With TASK, we obtain for a near-interface V_O–H defect in the a-Al2O3/β-Ga2O3(-201) stack (interface 1, 6.0 Å deep in β-Ga2O3) (remark: one site in one model; a metastable level in HSE06; the passivant doesn't stay bonded at the defect; its depth differs with its charge; the same calculation in HSE06 missed its lab check) an E(+3/+2) − E_V(β-Ga2O3) of 2.88 eV.
Calculations on gaseous Zr(NH2)(NMe2)2 (name: amidobis(dimethylamido)zirconium) with G0W0@ωB97X-D3(BJ)//ωB97X-D3(BJ) (remark: not checked against measurements) yield a binding energy of occupied level 19, counted from the highest, with levels of like energy grouped of 34.5 eV and a binding energy of occupied level 20, counted from the highest, with levels of like energy grouped of 35.6 eV.
With rev-vdW-DF2, we obtain for Sc(Me-amd)Cp2 adsorbed on Al/Sc-terminated Al3Sc(111) precovered with 15.3 Al per nm² (2.03 nm² cell, Me-amd: N,N'-dimethylacetamidinate) (remark: this method missed its lab check on clean surfaces; the surface itself rearranges; the layer rearranges into a higher form than its reference, and a lower one may exist) an energy of adsorption (negative = exothermic) of -0.97 eV.
With PBEsol on HSE06 geometries, we obtain for a defect pair of substitutional selenium and fluorine in an interstitial position in silicon (charge 0, spin 1/2, about Cs symmetry, nucleus: Si with 3 Si at 2.34 to 2.35 Å and 1 Se at 2.42 Å, with the most spin, mean of 2 alike) (remark: probably depends on the cell's size; sensitive to the k-mesh; the isotropic part lacks core polarization) an isotropic hyperfine constant a(²⁹Si) of -3.60 MHz and an anisotropic ²⁹Si hyperfine constant b (A∥ = a + 2b) of -5.08 MHz.
Calculations on an N atom (in C7H13HfN2; bonded to 2 C and Hf; accepting an H bond from O) of the adsorbed product of the step O-Hf(C5H5)(NMe2)2* + NH3 → O-Hf(C5H5)(NH2)(NMe2)* + HNMe2 (earlier: HfCp(NMe2)3 binds at O-H and loses NMe2 as HNMe2) on α-cristobalite SiO2(101) with 4.9 single silanols per nm² (coverage 0.61 per nm²) with PBEsol ΔSCF on r2SCAN+rVV10 geometries (remark: not checked against measurements; the product may have lower forms) yield a core-level N 1s binding-energy shift relative to N bonded to 2 C and Hf in gaseous HfCp(NMe2)3, a mean over 3 such atoms of 0.65 eV.
With HSE06 on r2SCAN geometries, we obtain for an O atom (bonded to 1 Ga and 2 Zn; 3.86 Å from the defect) at interstitial H (charge +1; as a hydroxyl; nearest metals Zn at 2.4 Å, Zn at 2.4 Å, Zn at 2.5 Å, Ga at 2.6 Å and Zn at 2.6 Å) in amorphous In-Ga-Zn oxide (In:Ga:Zn = 1:3:6) (remark: such values missed their lab check; a learned potential made the glass) a ¹⁷O QCC (C_Q) of 3.31 MHz.
With harmonic transition-state theory on rev-vdW-DF2, we obtain for scission of surface-bound Ir(C2H4)2 into surface-bound Ir(C2H4) and C2H4 on Ir(100) (remark: this method missed its lab check on barriers; a bond is so stretched that an adsorbate may be little more than its pieces) a decadic logarithm of the forward rate coefficient in s⁻¹ at 200 °C of 10.7, a decadic logarithm of the forward rate coefficient in s⁻¹ at 300 °C of 11.0 and a decadic logarithm of the forward rate coefficient in s⁻¹ at 400 °C of 11.3.
With r2SCAN on r2SCAN+rVV10 geometries, we obtain for a free-standing (101) film of 8 cation layers cut from polar orthorhombic (Pca21) Hf0.5Zr0.5O2 (polar axis c, Hf and Zr in alternate planes, at +1.5% biaxial strain, with 1 × (OH⁻ added on the positive face and H⁺ added on the negative face) per 38 Å² cell) (remark: not checked against measurements) a surface formation energy (mean of both faces, relative to the equally strained crystal and free H2O at 0 K) of 1.3 J/m², a film energy relative to the unstrained bulk monoclinic (P21/c) phase and free H2O molecules at 0 K of 442.5 meV per cation and an E_bulk(parent crystal, same strain) − E_bulk(monoclinic P21/c, unstrained) of 66.1 meV per cation.
With r2SCAN, we obtain for orthorhombic iridium monosilicide (Pnma) a mean net Bader charge per Ir atom of -1.32 e and a mean net Bader charge per Si atom of 1.32 e.
With r2SCAN, we obtain for an O atom (bonded to 4 In; 3.96 Å from the defect) at an O vacancy with one H 3.7 Å away (charge -1; as H on metal; the missing O was bonded to 4 In; the metals nearest to the vacant site are Ga at 1.7 Å, In at 1.7 Å, In at 1.8 Å, In at 3.2 Å and Zn at 3.6 Å) in amorphous In-Ga-Zn oxide (In:Ga:Zn = 4:1:1) (remark: such values missed their lab check; a learned potential made the glass; it may ionize in a larger cell; metals trap two of the electrons, and in HSE06 such forms are almost never as stable as charge +1) a ¹⁷O QCC (C_Q) of 1.81 MHz and a quadrupolar asymmetry parameter η_Q of 0.41.
With RPBE, we obtain for Ni_1 on Ru(10-10) (remark: the same calculation in r2SCAN+rVV10 missed its lab check on barriers; the program warned about an electronic state; the slab's magnetism may be an artefact) an activation energy for adatom hopping along the easiest direction of 0.330 eV and an adatom migration barrier for hopping in the second most favourable direction of 0.911 eV.
Calculations on a Zn atom (bonded to 4 O; 3.49 Å from the defect) at an O vacancy holding two H (charge 0; as two H on metals; the missing O was bonded to 3 Ga; nearest metals Ga at 1.8 Å, Ga at 2.1 Å, Ga at 2.2 Å, Zn at 3.4 Å and Ga at 3.5 Å) in amorphous Ga-Zn oxide (Ga:Zn = 2:1) with HSE06 on r2SCAN geometries (remark: such values missed their lab check; a learned potential made the glass) yield a C_Q (e²qQ/h) of ⁶⁷Zn of -16.1 MHz.
With a collision-limit estimate on CCSD(T)//PBE0-D3(BJ), we obtain for the gas-phase reaction MnCp(CO)2(NCMe) → MnCp(CO)(NCMe) + CO (NCMe: acetonitrile) (remark: not checked against measurements) an upper-bound log10 k(p→∞) at 200 °C, with k in s⁻¹ of -1.0 and an upper-bound log10 k(p→∞) at 300 °C, with k in s⁻¹ of 2.6.
Calculations on a defect pair of a calcium-on-gallium substitution and a lithium-on-gallium substitution in gallium nitride (charge -2, spin 1/2, about Cs symmetry, nucleus: Ca with 5 N at 2.19 to 2.93 Å, part of the defect, 2.19 Å from the atom with the most spin) with r2SCAN on HSE06 geometries (remark: the isotropic part lacks core polarization) yield a ⁴³Ca Fermi-contact hyperfine constant of -20.2 MHz and an anisotropic ⁴³Ca hyperfine constant b (A∥ = a + 2b) of -6.79 MHz.
With r2SCAN+rVV10, we obtain for a Zn atom (in C2H5Zn; bonded to C, and to 2 O and Ga of the surface) of reacted ZnEt2 (split into C2H5Zn (on Ga and O) and C2H5 (on Ga)) on clean β-Ga2O3(010) surface (adsorbate coverage of 0.73 per nm²) (remark: the surface is metastable, as it has a lower form; other products may be lower) a Zn-C bond distance of 1.99 Å, a minimum adsorbate–substrate bond length d(Zn–O) of 1.88 Å, a maximum Zn–O bond distance to the substrate of 1.95 Å, a d(Zn–Ga_surf) of 2.64 Å and a height h above the top non-H atom of the adsorbate-free slab of 0.9 Å.
Calculations on the gas-phase protolysis InCl3 + CH3CH2OH → In(CH3CH2O)Cl2 + HCl with collision-limit rate theory on CCSD(T)//ωB97X-D3(BJ) (remark: the same calculation in ωB97M-V missed its lab check on rates; no saddle was found, and the real rate may be far lower) yield a log10 k_∞ at 100 °C (upper limit, k_∞ in cm³ molecule⁻¹ s⁻¹) of -19.6, a log10 k_∞ at 200 °C (upper limit, k_∞ in cm³ molecule⁻¹ s⁻¹) of -17.6, a log10 k_∞ at 300 °C (upper limit, k_∞ in cm³ molecule⁻¹ s⁻¹) of -16.3 and a log10 k_∞ at 400 °C (upper limit, k_∞ in cm³ molecule⁻¹ s⁻¹) of -15.3.
Calculations on the reaction InMe3 → InMe2* + Me* (dissociative adsorption) on bare monoclinic ZrO2(-111) (1.33 nm² cell) with HSE06-D3(BJ)//r2SCAN+rVV10 (remark: not checked against measurements) yield an E(pre-reaction complex) − E(surface) − E(gas-phase reactant) of -1.62 eV, a reaction energy ΔE (separated reactants → product) of -1.44 eV and a reaction energy from infinitely separated reactants to the product, best site found of -1.43 eV.
With rev-vdW-DF2, we obtain for gaseous Ir(C10H16)(C5Me5) (C10H16 has SMILES CC1=C(C)C(C)C(C)=C1C) (from the crystal with space group Pbca, 8 formula units per primitive cell, hypothetical packing copied from the Rh analogue) a permanent dipole moment of 1.23 D and a mean distance between bonded iridium and carbon atoms of 2.197 Å.
With rev-vdW-DF2//r2SCAN+rVV10, we obtain for the reaction HF(g) → HF(surface, split or whole) on hydroxylated α-Al2O3(1-102), with 4.1 terminal OH and 4.1 bridging OH per nm², after adsorbing 1.6 HF per nm² (1.22 nm² surface cell) (remark: not checked against measurements; the starting surface has a lower form) an avg. reaction energy, zero to current coverage of -2.33 eV and an avg. reaction energy, initial coverage 0.8 nm⁻², final coverage as stated of -2.32 eV.
Calculations on a Ga atom (neighbours O at 1.82, 1.85, 2.09 and 2.10 Å; H at 1.55 Å; nearest metal In at 3.20 Å; 1.55 Å from the defect) at an O vacancy holding one H (charge -1; as H on metal; the missing O was bonded to 1 In and 2 Ga; nearest metals Ga at 1.7 Å, Ga at 1.9 Å, In at 1.9 Å, In at 3.2 Å and In at 3.3 Å) in amorphous InGaO_x (In/Ga = 2/1) with r2SCAN ΔSCF (remark: not checked against measurements; a learned potential made the glass; it may ionize in a larger cell; metals trap two of the electrons, and in HSE06 such forms are almost never as stable as charge +1; without the cell's charged background, about 0.2 eV higher per unit of positive charge) yield a Ga 2p core-level shift (CLS) from the mean Ga binding energy in the pristine film of -0.38 eV.
Calculations on ferroelectric orthorhombic (Pca2_1) Hf0.5Zr0.5O2(001) sandwiched between RuAl(110) electrodes under short-circuit conditions (8 cation planes thick, ordered alloy, CsCl-type RuAl strained to fit the film, abrupt single-domain model, polarization counted from cubic fluorite, with 1/2 O removed and 1/2 N added for each outermost cation at its top interface, polarized toward the top interface) with TASK on r2SCAN+rVV10 geometries (remark: not checked against measurements) yield a normal component of the electric field within the film (negative if directed against the polarisation) of 0.3 MV/cm.
With r2SCAN+rVV10, we obtain for zinc blende GaN with Be on 8.33% of the cation sites and Zr on 8.33% of the cation sites (stress-free, one quasi-random Ga40Be4Zr4N48 cell) a Q_Bader(Ga), mean of 1.64 e, a Q_Bader(Zr), mean of 2.28 e, a Q_Bader(Be), mean of 1.73 e and a Q_Bader(N), mean of -1.70 e.
With binary-encounter-Bethe (BEB) theory on G0W0 levels//ωB97X-D3(BJ), we obtain for gaseous GeH (name: germylidyne radical) (remark: this method missed its lab check) a maximum total EI cross section of 5.07 Å².
Calculations on the gas-phase reaction SiHCl(OCH3)2 + CH3OH → SiH(OCH3)3 + HCl with ωB97X-D3(BJ) yield an activation entropy ΔS‡ at 298 K and 1 bar for the singlet pathway from isolated reactants of -183.5 J/(mol K) and a ΔZPVE from the separated reactants to the singlet TS of 6.0 kJ/mol.
Calculations on the etch step (*C)2(*CH)CH + HCl(g) → (*C)(*CH)CHCl + *CH (HCl breaking the C-C back bond) on mono-H-terminated diamond(100)-(2×1) with one H per dimer atom (1.01 nm² surface cell) with r2SCAN+rVV10 yield a ZPE correction to the activation energy from the adsorbed state of 0.13 eV, a zero-point correction to the barrier measured from the separated reactants of 0.14 eV, a ZPE correction to E_ads (before reaction) of 0.01 eV and a ΔZPE_rxn (separated reactants → product) of 0.23 eV.
With r2SCAN+rVV10, we obtain for the reaction Si-Si + CH3OH → Si-OCH3 + H-Si of one molecule with one Si-Si bond in amorphous hydrogenated silicon carbide (a-SiC:H) containing 42 at.% hydrogen (Si40C44H60 model) (at the TS, representative 2.38 Å Si–Si bond, attacked Si with 3 C + 1 Si neighbours, leaving Si with 3 C + 1 Si neighbours at 97°, 109°, 115° to the bond) (remark: the glass is a bond-switching model; other bonds change too) a net Bader charge of the silicon atom under attack of 2.42 e, a QTAIM charge of the leaving Si atom of 1.84 e, a net atomic charge of the molecule's O from Bader analysis of -1.32 e and an AIM charge on the hydrogen atom being transferred of 0.17 e.
Calculations on the band of the Si-N stretch of NH2 bonded to Hf and Si (the higher in wavenumber of 2 such; one mode per cell) at the reacting site after the step N-H* + N-Hf(NH2)3* → (N)2Hf(NH2)2* + NH3 (earlier: HfCl4 binds at N-H and loses Cl as HCl, then NH3 replaces the grafted group's Cl with NH2, releasing HCl (three times)) on β-Si3N4(0001) covered with NH2 (6.0 nm⁻²) and NH (6.0 nm⁻²) (cell area 1.5 nm²) with PBEsol (remark: not checked against measurements; the product may have lower forms; rough, from few k-points) yield an IR intensity per cell summed over both in-plane directions of 93 km/mol.
With r2SCAN+rVV10, we obtain for a surface Hf atom (bonded to 6 O, and to O of the adsorbate; 1.4 Å below the adsorbate-free surface's top heavy atom; one of 2 alike) beside reacted CF3COOH (split into C2F3O2 (on Hf) and H (on O)) on clean monoclinic HfO2(-111) surface (adsorbate coverage of 0.76 per nm²) (remark: other products may be lower) a shortest Hf–O bond length of 2.05 Å, a length of the longest hafnium–oxygen bond of 2.20 Å and a Hf–O bond length to the adsorbate of 2.19 Å.
With DD-PBE0 on HSE06 geometries, we obtain for a defect pair of a nitrogen-on-carbon substitution and a titanium-on-silicon substitution in 4H-silicon carbide (4H polytype, charge 0, spin 1/2, on the hexagonal site of C and the quasi-cubic site of Si, about Cs symmetry, nucleus: Si with 4 C at 1.85 to 1.91 Å, 3.22 Å from the atom with the most spin) (remark: the isotropic part lacks core polarization) an isotropic hyperfine constant a(²⁹Si) of -41.7 MHz and an anisotropic ²⁹Si hyperfine constant b (A∥ = a + 2b) of -1.69 MHz.
With PBEsol ΔSCF on r2SCAN+rVV10 geometries, we obtain for a surface Ta atom (bonded to 10 Ta, and to 5 C of the adsorbate; level with the adsorbate-free surface's top heavy atom) beside intact adsorbed HfCp(NMe2)3 on bare Ta(110) surface (adsorbate coverage of 0.81 per nm²) (remark: its lab check passed, but had no case like this; partly dissociated, with a bond stretched by over 18%) a BE(Ta 4f7/2) relative to the Fermi edge with single-line experimental calibration of 22.08 eV and a XPS chemical shift of Ta 4f7/2 from the substrate component of 0.52 eV.
Calculations on the reaction H2* → 2 H* on Si-terminated Mo3Si(110) precovered with 17.7 H per nm² (surface cell area 1.35 nm²) with RPBE//rev-vdW-DF2 (remark: an adsorbed state may be short-lived; the layer rearranges into a higher form than its reference, and a lower one may exist; the search may have missed a lower arrangement of the layer) yield an E_a from the adsorbed reactant of 0.57 eV.
Calculations on the gas-phase reaction of Rh(CH2CHCH2)(CO)2 with HF giving the oxidative-addition product RhH(CH2CHCH2)F(CO)2 with CCSD(T)//ωB97X-D3(BJ) (remark: the same calculation in ωB97M-V missed its lab check on activation energies; its basis overbinds saddles with such heavy atoms, so the barrier is probably too low) yield a singlet TS enthalpy relative to isolated reactants (T = 298 K) of 156.5 kJ/mol.